## SrPt3Al2 [P6/mmm], Al-site Si (SiAl), 25% Si
HSE06 results
remark: doubtful
density of states within about 0.4 eV of the Fermi energy: 0.243 states/eV per atom

## TiMo2NbSe8 [Pmm2], Se-site Cl (ClSe) (next to 1 Mo and 2 Ti), 1 in 16
r2SCAN+rVV10 results
density of states within about 0.4 eV of the Fermi energy: 0.499 states/eV per atom

## Hf4Se7Te [P3m1], Se-site Sb (SbSe) (site 6 of 7), 1 in 21
N12 results
density of states within about 0.4 eV of the Fermi energy: 0.257 states/eV per atom

## ScPtPd2 [P4/mmm], neutral vacancy on the Pt sublattice (VPt), 32-atom cell
AM05 results
density of states within about 0.4 eV of the Fermi energy: 0.661 states/eV per atom

## Cu3AsS4 [I-42m], Mo substituting for As, 1 in 4
r2SCAN results
density of states within about 0.4 eV of the Fermi energy: 0.238 states/eV per atom

## BaGaGe [P6_3/mmc], Ba-site La (LaBa) (site 2 of 2), 1 in 12
r2SCAN results
density of states within about 0.4 eV of the Fermi energy: 0.394 states/eV per atom

## La2Ag3CuAl4 [C222], Ba substituting for La, 1 in 6
r2SCAN-L results
density of states within about 0.4 eV of the Fermi energy: 0.604 states/eV per atom

## Ba3Sc2NbO9 [P-3m1], neutral H interstitial, 30-atom cell
PBEsol results
density of states within about 0.4 eV of the Fermi energy: 0.434 states/eV per atom

## Nb6Mo5Al [C2/m]
HSE06 results
density of states within about 0.4 eV of the Fermi energy: 0.501 states/eV per atom

## MoP2 [Cmc21], Sb substituting for Mo, 1 in 12
r2SCAN+rVV10 results
density of states within about 0.4 eV of the Fermi energy: 0.240 states/eV per atom

## Sc2Mn3Fe [P63/mmc], neutral Sc-on-Fe antisite, 36-atom cell
r2SCAN results
density of states within about 0.4 eV of the Fermi energy: 0.966 states/eV per atom
spin polarization near the Fermi level: -9.17 %
total magnetic moment per cell: 18.13 μ_B
highest spin magnetic moment among all atomic sites: 2.348 μ_B

## Y4AgIn [P4/mmm], Ag-site Pt (PtAg), 1 in 4
r2SCAN+SOC results
density of states within about 0.4 eV of the Fermi energy: 1.115 states/eV per atom

## Lu4Ru7Ge6 [Im-3m], neutral Ru-on-Lu antisite, 34-atom cell
r2SCAN results
density of states within about 0.4 eV of the Fermi energy: 0.685 states/eV per atom

## ThSi2-type YSi2, Si-site Pd (PdSi), 1 in 20
vdW-DF3-opt1 results
density of states within about 0.4 eV of the Fermi energy: 0.422 states/eV per atom

## TiMo3S4Se4 [P3m1], S-site P (PS) (site 1 of 4), 1 in 16
rVV10 results
density of states within about 0.4 eV of the Fermi energy: 0.233 states/eV per atom

## Co2Al5 [P6_3/mmc], Co-site Ga (GaCo) (12-fold site), 1 in 8
OFR2 results
density of states within about 0.4 eV of the Fermi energy: 0.351 states/eV per atom

## La14InAl [P4/mmm], neutral Al interstitial, 32-atom cell
BEEF-vdW results
density of states within about 0.4 eV of the Fermi energy: 1.472 states/eV per atom

## SrNbO3 [I4/mcm], neutral vacancy on the Nb sublattice (VNb), 30-atom cell
HSE06 results
density of states within about 0.4 eV of the Fermi energy: 0.054 states/eV per atom

## InGa3N3As [Cm], P substituting for N (next to 3 Ga and 1 In), 1 in 12
LDA results
density of states within about 0.4 eV of the Fermi energy: 0.079 states/eV per atom

## Ta2Co [I4/mcm], In substituting for Ta, 1 in 16
r2SCAN+SOC results
density of states within about 0.4 eV of the Fermi energy: 0.879 states/eV per atom

## TaNbW2 [F-43m], Ta-site Zr (ZrTa), 25% Zr
LDA results
density of states within about 0.4 eV of the Fermi energy: 0.759 states/eV per atom

## Mg12RhIn3 [P4/mmm], In-site Tl (TlIn) (site 2 of 2), 1 in 6
optB88-vdW results
density of states within about 0.4 eV of the Fermi energy: 0.437 states/eV per atom

## PtCoO2 delafossite
TPSS results
density of states within about 0.4 eV of the Fermi energy: 0.239 states/eV per atom

## Ta2AgPd3Cu2 [I4/mmm]
PBEsol results
density of states within about 0.4 eV of the Fermi energy: 0.533 states/eV per atom

## TiIr6Rh [Fm-3m]
HISS results
density of states within about 0.4 eV of the Fermi energy: 0.548 states/eV per atom

## MnAl [Pm-3m], Mn-site Be (BeMn), 12.5% Be
PBEsol results
density of states within about 0.4 eV of the Fermi energy: 0.893 states/eV per atom
spin polarization near the Fermi level: -63.36 %
total magnetic moment per cell: 12.65 μ_B
highest spin magnetic moment among all atomic sites: 2.321 μ_B

## La2PdSb2 [P6_3mc]
BLYP results
remark: doubtful
density of states within about 0.4 eV of the Fermi energy: 0.228 states/eV per atom

## Ca2CoNiN2 [P4_2/mnm], N-site P (PN), 1 in 8
PBEsol results
density of states within about 0.4 eV of the Fermi energy: 0.516 states/eV per atom
spin polarization near the Fermi level: -3.77 %
total magnetic moment per cell: 2.482 μ_B
highest spin magnetic moment among all atomic sites: 0.881 μ_B

## Ta2RuPt [I4/mmm]
HSE06 results
density of states within about 0.4 eV of the Fermi energy: 0.584 states/eV per atom

## In3Ga3AsSb5 [Cm], neutral In-on-Ga antisite (InGa) (next to 4 Sb), 36-atom cell
v2-sregTM results
density of states within about 0.4 eV of the Fermi energy: 0.061 states/eV per atom

## Zr2Zn3In3 [Pmmm]
LDA results
density of states within about 0.4 eV of the Fermi energy: 0.293 states/eV per atom

## Ba2Ga3Ge [P6/mmm]
HSE06 results
density of states within about 0.4 eV of the Fermi energy: 0.355 states/eV per atom
maximum phonon frequency at Γ (simulation cell): 234.6 cm⁻¹
ΔE_mix vs. P6/mmm BaGa2 and P6/mmm BaGe2: -72.42 meV/atom